Calculated properties

* Si(110) with adsorbed H covering the rest of the surface, band of the Si-Si stretch of SiH3 bonded to Si (mixed with the motion of the slab's own bonds; one mode per cell) at the reacting site after the step SiH3CH3(g) → SiH3* + CH3* (at two bonded surface atoms (bare Si and bare Si)), cell area 1.3 nm²: DFT (PBEsol) (remark: not checked against measurements; the product may have lower forms; less sure, as it couples to atoms that were held; rough, from few k-points) in-plane infrared intensity Ix + Iy per cell 19 km/mol
* clean Si0.75Ge0.25(001) (2 × 1), band of the bend of SiH bonded to Ge and two Si (2 modes per cell) at the reacting site after the step SiH2Cl2(g) → SiHCl2* + H* (at the two atoms of one dimer (bare Si and bare Si)), cell area 2.4 nm²: r2SCAN+rVV10 (remark: not checked against measurements; the product may have lower forms) infrared intensity I⊥ (per cell, field perpendicular to the surface plane) 0.6 km/mol
* H-covered Al0.25Ga0.75N(0001), band of the Ga-H stretch of GaH bonded to three N (2 modes per cell) at the reacting site before the step H* + H* → H2(g) (at two neighbouring top atoms (Ga-H and Ga-H); with H on three top atoms in four), cell area 1.0 nm²: DFT (PBEsol) (remark: not checked against measurements; rough, from few k-points) in-plane infrared intensity Ix + Iy per cell 1.2 km/mol
* hydroxylated α-cristobalite SiO2(101) (single silanols, 4.9 OH/nm²), band of the Zr-O stretch of O bonded to Hf and Zr (mixed with the Hf-O stretch of O bonded to Hf and Zr; one mode per cell) at the reacting site after the step Hf-O-H* + ZrCl4 → Hf-O-ZrCl3* + HCl (earlier: HfCl4 binds at O-H and loses Cl as HCl, then H2O replaces the grafted group's Cl with OH, releasing HCl (three times)), cell area 1.6 nm²: DFT (PBEsol) (remark: not checked against measurements; the product may have lower forms; less sure, as it couples to atoms that were held) infrared intensity I⊥ (per cell, field perpendicular to the surface plane) 14 km/mol